Simulation summary

According to TPSS, rock salt CdO (remark: doubtful: it includes the strain energy of another functional's geometry) has an energy relative to wurtzite of -66.02 meV atom⁻¹.